DFT results

| Compound | Space group | Case | Method | Remark | Isotropic ⁹¹Zr hyperfine coupling a [MHz] |
|---|---|---|---|---|---|
| monoclinic ZrO2 | P21/c | substitutional N impurity at the O site, charge 0, spin 1/2, on the O site with 3 Zr at a mean 2.09 Å, about C1 symmetry, nucleus: Zr with 6 O at 2.04 to 2.27 Å and 1 N at 2.20 Å, 2.2 Å from the atom with the most spin | HSE06 | this charge is never the stable one; the isotropic part is numerically unsure by about 3 MHz; the isotropic part lacks core polarization | 9.71 |